Relaxed structures from a DFT study of these cases:
- the reaction Hf* + dmpe(g) → Hf(dmpe)* (dmpe = 1,2-bis(dimethylphosphino)ethane) at a top Hf atom (originally bonded to 4 O and 3 Cl) on chlorinated monoclinic HfO2(-111), with 9.2 Cl per nm²
- the reaction Hf(dmpe)* + 4 Cl* → Hf vacancy + HfCl4(dmpe)(g) (dmpe = 1,2-bis(dimethylphosphino)ethane) at a top Hf atom (originally bonded to 4 O and 3 Cl) on chlorinated monoclinic HfO2(-111), with 9.2 Cl per nm²
- the reaction Hf* + 4 Cl* → Hf vacancy + HfCl4(g) at a top Hf atom (originally bonded to 4 O and 3 Cl) on chlorinated monoclinic HfO2(-111), with 9.2 Cl per nm²
- the reaction Hf* + 4 Cl* + dmpe(g) → Hf vacancy + HfCl4(dmpe)(g) (dmpe = 1,2-bis(dimethylphosphino)ethane) at a top Hf atom (originally bonded to 4 O and 3 Cl) on chlorinated monoclinic HfO2(-111), with 9.2 Cl per nm²
- a top Hf atom (originally bonded to 4 O and 3 Cl) carrying 1 dmpe (dmpe = 1,2-bis(dimethylphosphino)ethane) on chlorinated monoclinic HfO2(-111), with 9.2 Cl per nm²

They can include metastable forms and reference structures, such as a clean host or a free molecule. Learned potentials proposed many of the starting structures, and made any amorphous part.

A slab (C6Cl24H16Hf36O60P2), relaxed in r2SCAN+rVV10 with the first 42 atoms held:
144
Lattice="11.8704 0 0 -4.9449 11.0328 0 0 0 30" pbc="T T F"
Cl 4.511 2.11 6
Cl -1.092 5.788 6.001
Cl 5.171 9.465 6
Cl -0.351 2.509 6.469
Cl 5.913 6.187 6.468
Cl 0.31 9.863 6.469
Cl 7.944 3.608 6.684
Cl 2.34 7.286 6.684
Cl -3.265 10.963 6.684
Cl 7.888 0.628 6.99
Cl 2.283 4.305 6.99
Cl -3.322 7.982 6.99
O 10.39 0.469 8.192
Hf 9.594 2.335 8.177
O 4.785 4.146 8.191
Hf 3.989 6.012 8.177
O -0.821 7.824 8.192
Hf -1.616 9.69 8.177
Hf 3.752 2.41 8.281
Hf -1.853 6.087 8.281
Hf 4.413 9.765 8.281
O 4.139 0.48 8.472
O -1.466 4.158 8.473
O 4.799 7.835 8.473
Hf 6.124 0.074 8.667
Hf 0.519 3.752 8.666
Hf 6.784 7.429 8.666
O 1.78 2.051 8.759
O 8.045 5.729 8.76
O 2.44 9.406 8.759
Hf 0.452 0.42 8.874
Hf 6.717 4.098 8.874
Hf 1.112 7.775 8.874
O 5.896 2.092 9.122
O 0.29 5.77 9.121
O 6.556 9.447 9.121
O -0.585 2.196 9.509
O 5.681 5.873 9.509
O 0.076 9.551 9.509
O 8.383 2.891 9.671
O 2.777 6.569 9.671
O -2.828 10.246 9.671
O 3.764 2.917 10.354
O -1.877 6.581 10.416
O 4.447 10.285 10.39
O 6.62 0.184 10.73
O 0.991 3.859 10.725
O 7.287 7.54 10.765
O 0.236 0.279 10.995
O 6.498 3.986 10.962
O 0.882 7.645 10.996
Hf 5.469 2.004 11.232
Hf -0.185 5.7 11.258
Hf 6.104 9.385 11.287
O 4.854 7.763 11.424
O 4.214 0.407 11.508
O -1.411 4.087 11.544
Hf -0.272 2.295 11.638
Hf 5.966 5.972 11.562
Hf 8.511 3.46 11.721
Hf 2.911 7.195 11.717
Hf 0.402 9.648 11.653
Hf -2.675 10.817 11.689
O 9.676 1.69 11.85
O 4.052 5.379 11.829
O -1.554 9.035 11.809
Hf 2.79 3.769 11.906
Hf 8.386 0.098 11.952
Hf -2.803 7.446 12.02
O 1.786 1.824 12.278
O 2.472 9.208 12.266
O 7.227 1.965 12.441
O 7.946 5.491 12.393
O 1.573 5.567 12.467
O -3.96 9.273 12.561
O 4.529 2.915 12.779
O -1.086 6.569 12.906
O 5.17 10.191 12.903
O -0.18 2.698 13.667
O 0.489 9.977 13.65
O 3.032 7.231 13.761
O -2.306 10.951 13.803
O 8.845 3.518 13.888
O 8.028 0.081 14.026
O 2.545 3.723 14.026
Cl 5.764 6.694 14.016
O -3.238 7.335 14.175
Hf 1.537 1.663 14.407
Hf 7.836 5.341 14.498
Hf 1.928 5.683 14.537
Hf 2.255 9.018 14.478
O 0.249 0.089 14.582
O 5.634 1.376 14.71
Hf 7.596 1.971 14.742
Hf 4.544 3.127 14.74
O 6.466 3.852 14.704
Hf -3.444 9.371 14.696
Hf -1.059 6.902 14.933
Hf 5.098 10.679 14.871
O 0.108 5.056 15.015
O 0.929 7.447 15.037
O -1.476 8.89 15
Hf -0.639 10.868 15.138
Hf -1.279 3.49 15.202
O 9.646 1.583 15.372
O 3.327 1.698 15.439
O -2.285 5.288 15.419
O 3.864 9.286 15.534
Cl 3.69 5.112 16.292
Cl 6.559 8.932 16.264
Cl 0.678 2.529 16.58
Cl 1.072 9.968 16.687
Cl -2.556 10.514 16.919
Cl 7.169 2.149 17.119
Cl 7.195 5.846 17.074
Cl -1.179 7.065 17.573
Cl 9.963 3.672 17.788
Hf 8.946 5.695 18.831
H 0.387 3.61 19.311
H 1.006 6.412 19.452
P -0.305 0.908 19.767
H 2.075 1.429 19.904
Cl -3.339 7.674 20.048
H -3.172 10.738 20.055
Cl 7.703 4.316 20.268
C 1.42 0.689 20.368
C 0.065 3.654 20.356
C 0.52 6.49 20.424
H 6.03 9.689 20.445
H 10.028 2.607 20.492
P -0.809 5.255 20.539
H 0.098 7.492 20.511
C -0.788 2.432 20.723
H 4.687 10.804 20.704
C 5.767 10.685 20.805
H 0.971 3.693 20.968
H 1.257 6.33 21.213
H 1.498 0.766 21.457
H -0.721 2.24 21.8
H 6.04 10.762 21.862
C -1.314 5.317 22.284
H 9.811 4.546 22.474
H -1.766 6.288 22.488
H -0.453 5.168 22.938

A molecule (C6Cl4H16HfP2), relaxed in r2SCAN+rVV10:
29
C6Cl4H16HfP2
Hf -0.637 -1.558 1.52
Cl -2.066 -1.083 3.344
Cl 0.063 -3.815 1.431
Cl -2.372 -1.762 -0.152
Cl 1.374 -0.677 2.533
P 0.932 -1.158 -0.7
C 0.344 -1.862 -2.271
C 2.652 -1.733 -0.597
C 1.081 0.644 -1.042
C -0.276 1.338 -0.896
P -0.968 1.069 0.787
C -0.148 2.329 1.811
C -2.677 1.671 0.666
H -0.64 -1.462 -2.51
H 0.239 -2.94 -2.151
H 1.043 -1.651 -3.083
H 3.12 -1.302 0.286
H 3.214 -1.461 -1.492
H 2.648 -2.818 -0.485
H 1.796 1.041 -0.315
H 1.504 0.803 -2.038
H -0.199 2.409 -1.104
H -1 0.919 -1.602
H 0.925 2.146 1.834
H -0.351 3.334 1.436
H -0.517 2.239 2.834
H -3.129 1.634 1.657
H -3.243 1.013 0.009
H -2.709 2.695 0.289
